First-principles data

With r²SCAN, we obtain for zirconium niobium carbide (Zr4NbC4) (I4/m) (remark: metallic, and in good metals electrons carry most of the heat) a bulk over shear modulus of 1.54, a longitudinal sound speed of 7.47 km/s, a transverse sound speed of 4.41 km/s, a mean sound speed of 4.88 km/s, a Debye temperature of 602 K and a minimum lattice thermal conductivity of 1.6 W/(m K).
Calculations on potassium europium tungsten oxide (KEuW2O8) (C2/c) with r²SCAN yield a mean electron mass of 44.00 electron masses.
Calculations on CsSbS6 (P21/c) with r2SCAN+rVV10 yield an energy above hull of 0.0 meV/atom, a cohesive energy of 3.22 eV/atom, a density of 3.25 g/cm³ and a formation energy with spin-orbit coupling of -0.460 eV/atom.
Calculations on Ba3In9Sn2 (Immm) with r²SCAN yield a mean Bader charge (Ba) of 1.21 e, a mean Bader charge (In) of -0.30 e and a mean Bader charge (Sn) of -0.46 e.
Calculations on intermetallic CsTl6Bi2 (P4/mmm) with r2SCAN+rVV10 yield an interband ε2 (3 eV) of 12 and an interband ε2 (5 eV) of 4.3.
With r2SCAN+rVV10, we obtain for yttrium copper telluride (YCuTe2) (P3m1) a calculated least direct gap with spin-orbit coupling of 1.41 eV.
Calculations on BaPtF6 (R-3) with r2SCAN shifted to the HSE06 gap yield a refractive index at long wavelengths of 1.67, an electronic permittivity of 2.80, a refractive index at 589 nm of 1.69, a birefringence at long wavelengths of 0.053, a birefringence at 589 nm of 0.056 and a Abbe number of 51.
Calculations on gadolinium palladium oxide (Gd5Pd2O12) (C2/m) with r²SCAN yield a net moment of 1.8 μB per atom.
With r²SCAN, we obtain for intermetallic HfTiAl (P6_3/mmc) a states at Fermi level with spin-orbit coupling of 0.86 per eV per atom and a cohesive energy with spin-orbit coupling of 5.10 eV/atom.
Calculations on cesium magnesium hydride (CsMgH3) (R-3m) with r²SCAN yield a mean Bader basin volume (Cs) of 35.2 Å³, a mean Bader basin volume (Mg) of 6.1 Å³ and a mean Bader basin volume (H) of 13.9 Å³.
Calculations on MoNiPt2 (I4/mmm) with r²SCAN yield a mean spins with what they induce (Mo) of 0.37 μB.
With r2SCAN+rVV10 shifted to the HSE06 gap, we obtain for silver lead mercury bromide (Ag2PbHgBr6) (R3) a refractive index at 589 nm (across c) of 2.41 and a refractive index at 589 nm (along c) of 2.38.
With r²SCAN, we obtain for BaSr2(BO3)2 (C2/m) an elastic constant (C44) of 18.6 GPa, an elastic constant (C55) of 48.9 GPa, an elastic constant (C66) of 24.3 GPa, an elastic constant (C15) of 38.2 GPa, an elastic constant (C25) of 6.0 GPa and an elastic constant (C35) of 6.1 GPa.
Calculations on Sc3Cu2Au (P4/mmm) with r²SCAN yield a unscreened plasma energy of free electrons of 5.11 eV, a least unscreened plasma energy over polarisations of 4.47 eV, a lowest plasmon of 12.53 eV, a plasmonic quality −ε1/ε2 at 633 nm of 0.50, a sunlight absorbed by an opaque piece of 40 % and a daylight through a 10 nm film of 56 %.
With r2SCAN+rVV10, we obtain for Ca4PbPo5 (I4/mmm) an energy of formation of -1.4 eV per atom.
With r2SCAN+rVV10, we obtain for C16H20S2Si2 (P2_1/c) a shear modulus of 5.9 GPa, a Young's modulus of 14.9 GPa, a Poisson ratio of 0.26, a density of 1.31 g/cm³, a hydrostatic bulk modulus of 9.4 GPa and a universal anisotropy index of 1.9.
Calculations on barium gallium oxide (BaGa2O4) (P6_322) with r²SCAN yield a field gradient Vzz (Ba) of -15.7 ×10²¹ V/m², a field gradient's asymmetry (Ba) of 0.00, a quadrupole coupling size (Ba) of 89.4 MHz, a highest NQR line (Ba) of 44.7 MHz, a field gradient Vzz (Ga) of 2.42 ×10²¹ V/m² and a field gradient's asymmetry (Ga) of 0.00.
Calculations on barium uranium iodide (BaUI6) (Cc) with r2SCAN+rVV10 yield a density of 5.03 g/cm³.
With r2SCAN+rVV10, we obtain for cesium yttrium magnesium selenide (CsYMgSe3) (Cmcm) a calculated band gap of 2.8 eV.
With r²SCAN, we obtain for B33 ZrAl a reflectance (450 nm) of 44 %, a reflectance (550 nm) of 46 %, a reflectance (633 nm) of 49 % and a reflectance (650 nm) of 50 %.
Calculations on intermetallic Zr4RuCu (P4/mmm) with r²SCAN (remark: metallic, and in good metals electrons carry most of the heat) yield an electronic thermal conductivity by Wiedemann Franz at 300 K of 30 W/(m K), a bulk over shear modulus of 2.24, a longitudinal sound speed of 5.15 km/s, a transverse sound speed of 2.72 km/s, a mean sound speed of 3.05 km/s, a Debye temperature of 338 K and a minimum lattice thermal conductivity of 0.82 W/(m K).
With r²SCAN, we obtain for LiB13C2 (Imma) a mean Bader basin volume (Li) of 3.7 Å³, a mean Bader basin volume (B) of 6.9 Å³ and a mean Bader basin volume (C) of 14.9 Å³.
Calculations on C2H7BaO8P (P21/c) with r2SCAN+rVV10 yield an elastic constant (C46) of 2.3 GPa.
With r²SCAN, we obtain for ytterbium palladium arsenide (YbPd2As2) (I4/mmm) a band centre from the Fermi level (filled shells, As 4s) of -12.03 eV, an electrons per atom (filled shells, As 4p) of 3.5 and a band centre from the Fermi level (filled shells, As 4p) of -4.43 eV.
Calculations on CaPbSiO5 (C2/c) with r2SCAN shifted to the HSE06 gap yield a refractive index at 589 nm (at 10° from a) of 1.90, a refractive index at 589 nm (along b) of 1.94 and a refractive index at 589 nm (at 12° from c) of 1.95.
Calculations on intermetallic Ba2Ni2Ag (Immm) with r²SCAN yield a states at the Fermi level of 0.47 per eV per atom.
Calculations on cesium manganese plutonium fluoride (CsMnPuF6) (P312) with HSE yield a sizes of the largest moments within atomic spheres (Pu) of 4.38 μB and a sizes of the largest moments within atomic spheres (Mn) of 4.28 μB.
Calculations on Ba7Ru4O15Cl2 (R-3m) with r²SCAN yield a log moment slope with log volume of 0.25 and a hydrostatic bulk modulus of 69.5 GPa.
With r2SCAN+U, we obtain for magnesium vanadium fluoride (MgVF6) (C2) an effective density of valence states at 300 K of 4e+20 per cm³, a distance to the next valence band of its spin of 2.55 eV and a distance to the valence top of the other spin of 2.62 eV.
Calculations on Co6OF11 (Amm2) with r2SCAN+U yield a shear modulus of 34.2 GPa, a Young's modulus of 93.5 GPa, a Poisson ratio of 0.37, a density of 4.66 g/cm³, a hydrostatic bulk modulus of 117 GPa and a universal anisotropy index of 5.7.
Calculations on Tb2Ru2O7 pyrochlore with r²SCAN yield an electrons per atom (filled shells, Tb 5d) of 1.2, a band centre from the valence band top (filled shells, Tb 5d) of -4.71 eV, an electrons per atom (filled shells, Ru 4d) of 5.9, a band centre from the valence band top (filled shells, Ru 4d) of -3.59 eV, an electrons per atom (filled shells, O 2p) of 4.9 and a band centre from the valence band top (filled shells, O 2p) of -4.28 eV.
Calculations on nickel platinum oxide (Ni2Pt3O8) (C2/m) with HSE yield a calculated least direct gap of 2.90 eV and a calculated band gap with spin-orbit coupling of 2.86 eV.